According to r²SCAN+rVV10, tetragonal Ba8Bi5Sb (space group I-4) has an average Bader volume of Ba of 31.1 Å3, an average Bader volume of Bi of 57.1 Å3 and an average Bader volume of Sb of 55.5 Å3.

At the DFT-r2SCAN level, orthorhombic Sr3Ag3Au8 (space group Immm) shows an optical dielectric constant (real part, 633 nm) of -10 and an imaginary relative permittivity (2nk) at 633 nm of 12.

According to r²SCAN+rVV10, tetragonal CuMnIn2Te4 (space group I-42m) has a volume of 32.0 A^3/atom.

At the DFT-r2SCAN level, tetragonal MgHfRhIn (space group P4mm) shows a perceptual lightness L* of 78, a CIELAB a* (+ red, − green) of 4, a CIELAB b* (+ yellow, − blue) of 3 and a metric chroma C*_ab of 5.

According to DFT-HSE06, orthorhombic LaCe3O4Br4 (space group Amm2) has a calculated band-gap energy of 3.30 eV.

At the DFT-r2SCAN level, orthorhombic Ti3Ni2Ir (space group Cmmm) shows a nickel electric field gradient (V_zz) of -0.57 ×10²¹ V/m², a η of the EFG at Ni of 0.69, an abs(C_Q) for Ni of 2.23 MHz and a highest Ni NQR frequency of 1.20 MHz.

According to DFT-r2SCAN, monoclinic CuZn2TeO6 (space group P2_1/c) has a valence-band separation E_v1 − E_v2 within the VBM spin channel of 0.00 eV.

At the DFT-r2SCAN level, ScInSn (space group P21/c) shows a density of states at the Fermi level of 0.37 per eV per atom.

According to r²SCAN+U+rVV10, monoclinic CsCrPuCl6 (space group C2) has a hole effective mass along the a axis of 6.0 mₑ.

According to r²SCAN shifted to the HSE06 gap, cubic Fr2RbInF6 (space group Fm-3m) has a direct-transition absorption onset at α = 10 × 10⁴ cm⁻¹ of 8.34 eV, a 589 nm absorption coefficient due to k-conserving transitions of 0.00 per μm and an ideal solar cell efficiency for a 0.5 μm thick absorber with direct absorption only of 0.0 %.

At the DFT-r2SCAN level, tetragonal MgAu5Ga (space group P4/mmm) shows a volume of 18.0 A^3/atom.

According to r²SCAN+U+rVV10 shifted to the HSE06 gap, monoclinic MgInTiCl6 (space group Cc) has a refractive index in the long-wavelength limit of 1.88, an ε_inf of 3.54, an index of refraction n for 589 nm light of 1.97, a zero-frequency electronic birefringence Δn(0) of 0.040, a 589 nm birefringence of 0.063 and a direct-transition absorption onset at α = 1 × 10⁴ cm⁻¹ of 2.67 eV.

According to DFT-HSE06, C8H12Cl2N6O4 (space group C2/c) has a calculated smallest direct band-gap energy E_g,dir of 2.51 eV and a calculated band gap with SOC of 2.45 eV.

At the DFT-r2SCAN level, monoclinic NaMnHfS3 (space group P2_1/m) shows an abs(m_spin) on Mn (SOC) of 3.61 μ_B and an abs(m_spin) on Hf (SOC) of 0.22 μ_B.

At the DFT-r2SCAN level, tetragonal Zr2VGa2 (space group P4/mbm) shows an abs(C_Q) for V of 3.12 MHz, a highest V NQR frequency of 0.669 MHz, a gallium electric field gradient (V_zz) of -2.11 ×10²¹ V/m², a η of the EFG at Ga of 0.74, an abs(C_Q) for Ga of 8.71 MHz and a highest Ga NQR frequency of 4.74 MHz.

According to DFT-HSE06, monoclinic Cs2SnW3O12 (space group C2) has a calculated smallest direct band-gap energy E_g,dir of 4.46 eV, a calculated band gap with SOC of 4.34 eV and a calculated direct band gap with SOC of 4.37 eV.